DFT results

* Dy2O3 [Ia-3], Al on Dy's site, on the 8a site with 6 O neighbours at a mean 2.28 Å, with the pure elements as reservoirs: r2SCAN with HSE06 band edges (remark: the guest's 4f shell is frozen; not checked against measurements) defect formation energy at mid-gap 2.69 eV, preferred defect charge q with the electron chemical potential at mid-gap 0.00 e
* wurtzite zinc(II) oxide, interstitial Cl atom (Cl_i), atoms exchanged with reservoirs of the pure elements: r2SCAN with HSE06 band edges (remark: a lower state may be missing; not checked against measurements) defect formation energy at mid-gap 2.85 eV, preferred defect charge q with the electron chemical potential at mid-gap 1 e
* rhombohedral LAO [R-3c, no. 167], Ru dopant on an Al site (RuAl), atoms exchanged with reservoirs of the pure elements: r2SCAN with HSE06 band edges (remark: not checked against measurements) defect formation energy at mid-gap 6.66 eV, preferred defect charge q with the electron chemical potential at mid-gap 1 e
* wurtzite gallium(III) nitride [P6_3mc, no. 186], Sb dopant on a Ga site (SbGa), atoms exchanged with reservoirs of the pure elements: r2SCAN with HSE06 band edges (remark: not checked against measurements) defect formation energy at mid-gap 3.02 eV, preferred defect charge q with the electron chemical potential at mid-gap 2 e
* cubic BAs [F-43m], Sb on As's site, with the pure elements as reservoirs: rev-vdW-DF2 with HSE06 band edges (remark: not checked against measurements) defect formation energy at mid-gap 1.35 eV, preferred defect charge q with the electron chemical potential at mid-gap 0.00 e
* corundum (aluminum oxide), Pb dopant on an Al site (PbAl), atoms exchanged with reservoirs of the pure elements: HSE06 (remark: not checked against measurements) defect formation energy at mid-gap 9.52 eV, preferred defect charge q with the electron chemical potential at mid-gap 1 e, defect formation energy at the valence band maximum (q = +1) 5.46 eV, defect formation energy at the valence band maximum (q = 0) 9.59 eV, defect formation energy at the valence band maximum (q = -1) 13.88 eV
* HfZrO4 [Cmmm], F on O's site, on the 4g site with 1 Hf + 2 Zr neighbours at a mean 2.10 Å, with the pure elements as reservoirs: r2SCAN with HSE06 band edges (remark: not checked against measurements) defect formation energy at mid-gap -0.97 eV, preferred defect charge q with the electron chemical potential at mid-gap 1 e
* YAl3N4 [Cm], Ga on Al's site, an ordered alloy, on the 2a site with 4 N neighbours at a mean 1.96 Å, with the pure elements as reservoirs: r2SCAN with HSE06 band edges (remark: a lower state may be missing; not checked against measurements) defect formation energy at mid-gap 1.75 eV, preferred defect charge q with the electron chemical potential at mid-gap 0.00 e
* LiNbO3-type lithium tantalate, Ru dopant on a Ta site (RuTa), atoms exchanged with reservoirs of the pure elements: HSE06 (remark: a hybrid suits this metal reservoir poorly; not checked against measurements) defect formation energy at mid-gap 7.75 eV, preferred defect charge q with the electron chemical potential at mid-gap 0.00 e, defect formation energy at the valence band maximum (q = +3) 4.68 eV, defect formation energy at the valence band maximum (q = +2) 5.48 eV, defect formation energy at the valence band maximum (q = +1) 6.47 eV, defect formation energy at the valence band maximum (q = 0) 7.75 eV
* rutile stannic oxide [P4_2/mnm, no. 136], La dopant on a Sn site (LaSn), atoms exchanged with reservoirs of the pure elements: r2SCAN with HSE06 band edges (remark: not checked against measurements) defect formation energy at mid-gap -1.04 eV, preferred defect charge q with the electron chemical potential at mid-gap -1 e
* zinc-blende AlAs [F-43m], Mg on Al's site, with the pure elements as reservoirs: rev-vdW-DF2 with HSE06 band edges (remark: not checked against measurements) defect formation energy at mid-gap 0.45 eV, preferred defect charge q with the electron chemical potential at mid-gap -1 e
* tetragonal germania, Br dopant on an O site (BrO), atoms exchanged with reservoirs of the pure elements: rev-vdW-DF2 with HSE06 band edges (remark: not converged with the cell's size; not checked against measurements) defect formation energy at mid-gap 6.71 eV, preferred defect charge q with the electron chemical potential at mid-gap 1 e
* indium gallium zinc oxide [R3m, no. 160], interstitial Fe atom (Fe_i), atoms exchanged with reservoirs of the pure elements: rev-vdW-DF2 with HSE06 band edges (remark: a lower state may be missing; the guest may have taken a host atom's site; an unsure finite-size correction; not checked against measurements) defect formation energy at mid-gap 0.30 eV, preferred defect charge q with the electron chemical potential at mid-gap 3 e
* zinc telluride [F-43m, no. 216], H dopant on a Te site (HTe), atoms exchanged with reservoirs of the pure elements: rev-vdW-DF2 with HSE06 band edges (remark: not checked against measurements) defect formation energy at mid-gap 2.86 eV, preferred defect charge q with the electron chemical potential at mid-gap 1 e
* B-Nb2O5 [C2/c], Ga on Nb's site, with the pure elements as reservoirs: rev-vdW-DF2 with HSE06 band edges (remark: not checked against measurements) defect formation energy at mid-gap 5.54 eV, preferred defect charge q with the electron chemical potential at mid-gap -2 e
* ferroelectric LN, Ga dopant on a Nb site (GaNb), atoms exchanged with reservoirs of the pure elements: r2SCAN with HSE06 band edges (remark: not checked against measurements) defect formation energy at mid-gap 5.66 eV, preferred defect charge q with the electron chemical potential at mid-gap -2 e